Q: What does DFT-r2SCAN give for a (0 0 1)-oriented surface of Zn4NiSc5 (P4/mmm, #123) (top layer Sc, then Ni and, on the other side, top layer Zn, then Sc, Zn, Sc, Zn, Sc and Zn)?
A: The average surface energy is 1.52 J m⁻² and the mean direction-averaged surface stress (tensile positive) is 1.6 N/m.

Task: estimate the DFT-r2SCAN result for a (0 0 1)-oriented surface of Zr2Si2TeSe (P4mm, #99) (top layer Se, then Zr and, on the other side, top layer Te, then Zr).
Answer: average surface energy 0.095 J m⁻², cleavage energy per unit area 11.8 meV/Å² and mean direction-averaged surface stress (tensile positive) 0.6 N/m